Computed values

[HSE06 on r2SCAN geometries] reduced-density amorphous InGaZnO4 (ρ = 5.24 g cm⁻³), In atom (bonded to 6 O; 3.83 Å from the defect) at an O vacancy holding two H (charge 0; as two H on metals; the missing O was bonded to 2 Ga and 1 Zn; nearest metals Ga at 1.9 Å, Zn at 2.1 Å, Ga at 2.2 Å, In at 3.4 Å and Ga at 3.7 Å) (remark: such values missed their lab check, which had only other elements; a learned potential made the glass; the sign means little, as η is near 1): ¹¹⁵In nuclear quadrupole coupling constant (C_Q) = 204 MHz
[ωB97M-V//ωB97X-D3(BJ)] unimolecular decomposition of GaH2(OH2)(g) to GaH(OH2)(g) and H(g) (remark: not checked against measurements): bond strength (BDE, 0 K) = 1.73 eV
[rev-vdW-DF2//r2SCAN+rVV10] native oxide of molybdenum, modeled as amorphous MoO3 with 4.1 OH per nm², reaction Ru(dmpd)2 → Ru(dmpd)* + dmpd* (Ru(dmpd)2 = bis(2,4-dimethylpentadienyl)ruthenium), 1.46 nm² cell (remark: not checked against measurements; one patch of a glass that a learned potential made): ΔEr for forming the adsorbed products from the non-interacting reactants, with the surface annealed = 0.09 eV
[HSE06 on r2SCAN+rVV10 geometries] (11-20) 180° domain boundary of R3c Li0.909Na0.091NbO3, the Y wall, one random arrangement of 220 sites (remark: not checked against measurements): wall energy = 180 mJ/m², mean Eb for domain wall motion by one step, wall kept flat = 27 mJ/m²
[r2SCAN+rVV10 on rev-vdW-DF2 geometries] bare wurtzite ZnO(10-10), ordered monolayer of the phosphonic acid C7H9O3P (R-PO(OH)2 → RPO3H* + H*, R = benzyl, H* on a surface anion) (remark: this kind of calculation missed its lab check; at one density or more, protons moved, so the layer isn't quite the equation's product): molecular areal density of lowest energy per molecule (candidates 2.39, 2.98 and 3.98) = 2.39 molecules/nm²
[optB88-vdW//rev-vdW-DF2] CCHC(CC)CHCHCC* → CCHCCHCHCC* + C2* on Ru(0001) (remark: the same calculation in rev-vdW-DF2 missed its lab check): forward activation barrier from the adsorbed reactant = 1.23 eV
[HSE06 on r2SCAN+rVV10 geometries] orthorhombic antipolar Hf0.5Zr0.5O2 (space group No. 61, Pbca) containing indium on 12.5% of its cation sites and charge-balancing oxygen vacancies on 3.12% of its O sites, stress-free, one quasi-random Hf14Zr14In4O62 cell (remark: not checked against measurements): calculated Eg (counting any defect levels) = 5.20 eV
[r2SCAN+rVV10] free-standing fluorite (Fm-3m) CeO2(111) slab with 2 cation layers, bare (remark: not checked against measurements; the k-mesh can miss a band edge): energy from the valence band maximum to the vacuum level (average of both surfaces) = 6.53 eV, electron affinity referenced to the mean vacuum level of the two surfaces = 4.44 eV, calculated Eg (counting any surface states) = 2.09 eV
[ωB97M-V/SMD//B3LYP-D4] the aqueous cleavage of the Si-N bond of Si(NH2)2(OH)-NHSiH3 (a cluster model of silicon nitride) by water (helped by H2PO4⁻), 3 further explicit waters, etchant at 1 mol/L, associative path (remark: this method missed its lab check): Eel(reactant complex) − Eel(separated reactants) = -55.0 kJ mol⁻¹, TS1 electronic energy relative to the free reactants (Si-O bond forms) = -27.9 kJ mol⁻¹, ΔE_elec of the first intermediate (adduct) vs. separated reactants = -104.2 kJ mol⁻¹, electronic energy of the transition state involving 2 hydrogen transfers (TS2) referenced to the infinitely separated reactants = -50.4 kJ mol⁻¹, electronic energy of the adduct intermediate IM2 with respect to the separated reactants = -108.2 kJ mol⁻¹, relative electronic energy of TS3 (Si–O bond forming, separated reactants = 0) = -68.9 kJ mol⁻¹
[r2SCAN-D4//ωB97X-D3(BJ)] gas-phase dissociative ionization e⁻ + Mo(PhEt) → Mo⁺ + PhEt + 2 e⁻, PhEt: ethylbenzene (remark: not checked against measurements): thermodynamic threshold (T = 0 K) = 8.21 eV
[PBEsol] otherwise H-terminated Si(110), band of the bend of SiH bonded to three Si (4 modes per cell) at the reacting site before the step Cl* + H* → HCl(g) (at two bonded surface atoms (Si-Cl and Ge-H)), 1.3 nm² cell (remark: not checked against measurements): out-of-plane IR intensity per cell = 1.6 km/mol
[ωB97X-D3(BJ)] gaseous TiHF3⁺, doublet, rearranged, cation of: trifluorohydridotitanium: minimum Hirshfeld spin population on any F atom = 0.00, maximum Hirshfeld spin population on a single F atom = 0.02